Calculated properties

[HSE06-D3(BJ)//r²SCAN+rVV10] clean Si(001)-(2×1) with a subsurface Sb atom under the reaction site, reaction AsH3(g) → AsH2* + H* (dissociative adsorption) at the two atoms of one dimer (bare Si and bare Si), surface cell area 2.36 nm² (remark: not checked against measurements; its electronic state is in doubt): reactant adsorption energy (negative if bound) = -1.20 eV, energy of reaction, from isolated reactants to product = -2.32 eV, energy of reaction from isolated reactants to product, at the best site identified = -2.59 eV
[HSE06] single H₂ molecule in an interstitial position in amorphous 2:1 In-Zn oxide, averaged over void-adjacent sites (remark: a learned potential made the glass; not checked against measurements; only 4 of 8 sites gave a value): lowest single-hop barrier (charge 0, from one H on metal and a hydroxyl to H2) = 0.70 eV, barrier height of the easiest single hop taking H₂ to one H on metal and an OH group, charge state 0 = 0.52 eV, lowest single-hop migration barrier of H₂ in charge state 0 = 0.87 eV
[transition-state theory on rev-vdW-DF2//r²SCAN+rVV10] (110) surface of molybdenum carrying 0.9 F per nm² on the terrace, etch step *MoF + *F → MoF2(g) (the Mo is an adatom, and takes F from the terrace), surface unit cell of 1.12 nm² (remark: not checked against measurements; a higher saddle may lie on the way; the products lie above the transition state): log10 of the rate constant for crossing the barrier (in s⁻¹) at 25 °C = 2.6, log10 of the rate constant for crossing the barrier (in s⁻¹) at 250 °C = 7.0, log10 of the rate constant for crossing the barrier (in s⁻¹) at 600 °C = 9.4
[r²SCAN + T-matrix and Boltzmann transport] gallium(III) arsenide, Sc_Ga center, charge-neutral (remark: this method missed its lab check): 300 K lattice thermal conductivity at a defect density of 1E17 cm-3 = 42.5 W/m-K, lattice thermal conductivity at 300 K for a defect concentration of 1 × 10¹⁸ cm⁻³ = 42.1 W/m-K, phononic thermal conductivity at 300 K with 1 × 10¹⁹ defects per cubic centimetre = 38.7 W/m-K, phonon thermal conductivity at 300 K and a defect density of 1 × 10²⁰ cm⁻³ = 25.8 W/m-K, lattice thermal conductivity at 300 K for a defect concentration of 1 × 10²¹ cm⁻³ = 11.5 W/m-K
[HSE06 on r²SCAN geometries] amorphous In-Ga-Zn oxide (In:Ga:Zn = 1:4:1), In atom (neighbours O at 2.13, 2.29, 2.31 and 2.32 Å; nearest metal Ga at 3.14 Å; 1.23 Å from the defect) with the most spin in its sphere at an O vacancy (charge +1; the missing O was bonded to 1 In and 2 Ga; nearest metals In at 1.2 Å, Ga at 2.6 Å, Ga at 3.1 Å, Ga at 3.3 Å and Zn at 3.4 Å) (remark: a learned potential made the glass; this form is never the stable one in HSE06): s-projected atomic spin population (PAW sphere) = 0.300 electrons, p-orbital spin population in the atom's PAW sphere = 0.079 electrons, d contribution to the atomic spin moment inside the PAW sphere = -0.001 electrons
[r²SCAN+rVV10] monoclinic HfO₂, space group P21/c, pinned to the (011) surface mesh of the polar phase at -1% biaxial strain, own lowest-energy film orientation: cell angle beta = 95.5 deg, unit-cell volume per cation site = 35.30 Å3, in-plane film stress, averaged over the two in-plane directions (tensile > 0) = 8.0 GPa
[LDA] anatase TiO₂ supercell of 8 formula units with 1 Ti replaced by Mg and 1 O vacancy, single-domain Cm phase, lowest-energy configuration sampled, clamped at its stress-free lattice, 0 K, parent anatase axes ordered a ≤ b (remark: the same calculation in r2SCAN+rVV10 missed its lab check; the anatase cell is probably only metastable; the cell is polar, so this may be a frozen ferroelectric's response): ΔD/(ε0 ΔE) along b between E = ±1 MV/cm = 61.7, induced polarisation along the b axis at 1 MV/cm, in the stiffer sense = 4.76 μC/cm2, stored energy density U under an electric field of 1 MV/cm in the less polarizable sense along b = 2.10 J/cm³, ΔPb from 0 to 1 MV/cm (E ∥ b, softer sense) = 5.99 μC/cm2, charged energy density for a b-axis field of 1 MV/cm with the dielectrically softer polarity = 2.66 J/cm³
[rev-vdW-DF2//r²SCAN+rVV10] bare CoSi₂(111) slab with a Si-Co-Si top trilayer, reaction SiMe3(NMe2) → SiMe3* + NMe2* (SiMe3(NMe2) = (dimethylamino)trimethylsilane), 1.10 nm² surface unit cell (remark: r2SCAN+rVV10 missed its lab check on barriers): Ea from the adsorbed state = 1.27 eV, ETS relative to the separated reactants = 0.35 eV
[optB88-vdW//r²SCAN+rVV10] amorphous Al2O3 with 7.2 OH per nm², reaction PH2(tBu) → PH(tBu)* + H* (PH2(tBu) = (tert-butyl)phosphine), 1.11 nm² cell (remark: r2SCAN+rVV10 missed its lab check on barriers; one patch of a glass that a learned potential made; the slab has a lower form): Ea from the adsorbed state = 2.48 eV, ETS relative to the separated reactants = 1.46 eV
[rev-vdW-DF2] the reaction cyclo[C(C(C)(CH3))CHCHC(C)CHCH]* + O* → cyclo[C(C(C)(CH3))CHCC(C)CHCH]* + OH* on Ru(10-11): dTS(C-H), breaking bond = 1.57 Å, length of the forming H-O bond in the transition state = 1.10 Å, ν‡ (magnitude of the imaginary frequency, fixed slab) = 622 1/cm, net Bader charge on the adsorbate in the activated complex = -2.02 e, ΔZPE‡ (forward) = -0.11 eV
[r2SCAN] non-crystalline In-Ga oxide of metal composition In:Ga = 2:1, O atom (bonded to 3 In and 1 Ga; 2.44 Å from the defect) at an O vacancy (charge 0; the missing O was bonded to 3 In and 1 Ga; nearest metals In at 1.7 Å, In at 2.0 Å, Ga at 2.2 Å, In at 2.7 Å and Ga at 3.3 Å) (remark: not checked against measurements; a learned potential made the glass; includes a lasting rearrangement of the glass; with the core hole its sign may differ): initial-state O 1s core-level binding energy shift relative to the O average in the defect-free film = 0.54 eV, initial-state ΔBE(O 1s) vs. the same atom without the defect = 0.63 eV
[HSE06 ΔSCF on r²SCAN+rVV10 geometries] 2×1-reconstructed Si(100) slab with both atoms of every dimer singly H-terminated, C atom (in C4F5; bonded to 2 C and F) of reacted hexafluorobutadiene (split into C4F5 (on Si) and F (on Si)), surface concentration Γ = 0.85 nm⁻² (remark: not checked against measurements; other products may be lower): core-level C 1s binding-energy shift (relative to C bonded to 2 C and F in gaseous C4F6) = -2.11 eV
[r²SCAN + T-matrix and Boltzmann transport] 4H-SiC (P63mc), Ge on C's site, 4H polytype, hexagonal (h) C site, charge +2, 2 unpaired electrons, no free-carrier scattering, 1e20 defects/cm³ (remark: this method missed its lab check on dopants that give free carriers; the defect's scattering is probably a little low; leaves out scattering by the defect's spin or reorientation; rough, as its electronic state depends on the k-points; the force constants are rough; sensitive to a small gap between the defect's levels): avg. phonon-defect scattering rate (ΔIFC only, f = 2 THz) = 1.3 ns⁻¹, avg. phonon-defect scattering rate (ΔIFC only, f = 3 THz) = 7.8 ns⁻¹, avg. phonon-defect scattering rate (ΔIFC only, f = 4 THz) = 35 ns⁻¹, avg. phonon-defect scattering rate (ΔIFC only, f = 6 THz) = 190 ns⁻¹, avg. phonon-defect scattering rate (ΔIFC only, f = 8 THz) = 260 ns⁻¹, avg. phonon-defect scattering rate (ΔIFC only, f = 12 THz) = 120 ns⁻¹
[r²SCAN+rVV10] Al-doped antipolar orthorhombic Pbca HfO₂ with 6.25% Al on the cation sites and 1.56% charge-compensating O vacancies on the O sites, in-plane lattice fixed to the polar phase's (001) plane at -1% biaxial strain, most stable orientation of this phase, one Hf₃₀Al₂O₆₃ special quasirandom structure (remark: not checked against measurements): energy referenced to the polar Pca21 film = -9.9 meV per formula unit
[optB88-vdW//rev-vdW-DF2] the reaction AlH2Cl* → AlH2* + Cl* on Al-terminated Al3Ta(110) (remark: the same calculation in rev-vdW-DF2 missed its lab check; the top lies below the separated reactants or products): transition-state energy relative to the adsorbed reactant = 0.54 eV, transition-state energy relative to the gas-phase reactant = -1.52 eV
[optB88-vdW//rev-vdW-DF2] surface reaction CH₂CHCH₂* → CH₂CHCH* + H* on the Si-terminated IrSi(011) surface (axes b < a < c) (remark: the same calculation in rev-vdW-DF2 missed its lab check): transition-state energy relative to the adsorbed reactant = 1.19 eV
[r2SCAN] reduced-density amorphous InGaZnO₄ (ρ = 5.53 g cm⁻³), O atom (bonded to 3 In at 2.03 to 2.09 Å), quenched structure 8, no defects (remark: such values missed their lab check; a learned potential made the glass): oxygen-17 quadrupolar coupling C_Q = 4.49 MHz, η (EFG) = 0.69
[r2SCAN] Al_ad on Al/Lu-terminated L1_2-Al₃Lu(100), non-reconstructed surface, lowest-γ termination (remark: not checked against measurements): attempt frequency ν0 from Vineyard's formula = 0.51 THz, saddle-point unstable-mode frequency (absolute value) = 1.4 THz
[HSE06 on r²SCAN+rVV10 geometries] zinc blende GaN with Ca on 12.5% of the cation sites and Zr on 12.5% of the cation sites, stress-free, one quasi-random Ga36Ca6Zr6N48 cell (remark: not checked against measurements; sensitive to the k-mesh or electronic state): energy relative to the wurtzite phase = 44.6 meV per formula unit
[r²SCAN-D4/SMD//B3LYP-D4 with 12 explicit outer waters] ionic dissociation of CH₂N₄ in liquid H2O yielding CHN₄⁻ + H⁺, ligand, in any protonation state: tetrazolate (remark: the method's mean absolute error on like measurements is 2.0 log units): pKa value at 25 °C = 3.2
[r²SCAN+rVV10 on rescaled PBEsol geometries] Co (P63/mmc), close-packed steps (A and B in turn) on the (0001) surface, unreconstructed, one layer high, from the vicinal (01-14) surface with terraces 4.2 Å wide, mean of two alternating steps (remark: such dipoles came out smaller than the few measured ones): electric dipole moment of one repeat length of step (positive for work function change ΔΦ < 0) = 0.171 D
[ωB97M-V/SMD//B3LYP-D4] the aqueous cleavage of the Si-O bond of Si(OH)F2-OH by F⁻, 3 further explicit waters, etchant at 1 mol/L, associative path (remark: this method missed its lab check): electronic energy of the reactant complex relative to the isolated reactants = -64.9 kJ/mol, electronic energy of TS1 (Si–F bond formation) relative to the isolated reactants = -54.0 kJ/mol, electronic energy of intermediate 1 (adduct) referenced to the infinitely separated reactants = -93.7 kJ/mol, electronic energy change from the separated reactants to the second transition state, in which a new Si–O bond is formed = -56.8 kJ/mol, electronic energy of the adduct intermediate IM2 with respect to the separated reactants = -61.8 kJ/mol, ΔE(TS3) vs. separated reactants (2 H transfers) = -17.2 kJ/mol
[ωB97M-V//ωB97X-D3(BJ)] the gas-phase dissociative ionization e⁻ + V(OH)3 → V(OH)2 + OH⁺ + 2 e⁻ (remark: not checked against measurements): thermochemical onset at 0 K = 16.89 eV
[RPBE//rev-vdW-DF2] CH₂N on Ir(111) (remark: the same calculation in rev-vdW-DF2 missed its lab check): formation energy referenced to gas-phase CH₄, NH₃ and H₂ = 1.89 eV